Simulation summary

InGaZnO4 (amorphous, quench rate = 270 K/ps), Ga atom (bonded to 4 O; 3.72 Å from the defect) at an O vacancy (charge 0; the missing O was bonded to 2 In and 1 Zn; nearest metals Zn at 1.7 Å, In at 1.8 Å, In at 2.3 Å, Ga at 3.2 Å and Ga at 3.2 Å) by r²SCAN (remark: such values missed their lab check; a learned potential made the glass) => quadrupole coupling C_Q of ⁷¹Ga 19.8 MHz, field-gradient asymmetry η 0.57